Computed values

Within PBEsol on r2SCAN+rVV10 geometries, perovskite SrTiO3 with 1 Nb for Ti and 1 N for O in 8 formula units (lowest arrangement found, stress-free, space group P1, pseudocubic axes a ≤ b ≤ c) (remark: not checked against measurements) is found to have an average Born effective charge of N along the a axis of -2.13 e, an average Z*_bb(N) of -2.17 e and a mean Z*_cc(N) of -6.51 e.
Within PBEsol on r2SCAN+rVV10 geometries, rutile-type TiO2 with 2 substitutional N and 1 vacancy, both on the O sublattice, per 16 formula units (lowest arrangement found, stress-free, space group Cm, the ideal rutile cell's axes a ≤ b) (remark: not checked against measurements) is found to have an average Born effective charge of N along the a axis of -3.12 e, an average Z*_bb(N) of -3.12 e and a mean Z*_cc(N) of -4.19 e.